compound  case  functional  remark  vertical transition level relative to the Si valence band maximum, q = 0 → +1 [eV]  structural relaxation energy after vertical charging, q = 0 to q = +1 [eV]  total mass-weighted displacement, +1/0 [amu^½ Å]
interstitial H near the interface of SiO2 on Si(110)  2.2 Å into the Si from interface 1, bonded to 2 Si at charge +1, bonded to 1 Si at charge -1  HSE06 hybrid DFT  one site in one model; one charge is only metastable; this method missed its lab check; includes rebonding  0.87  0.38  5.5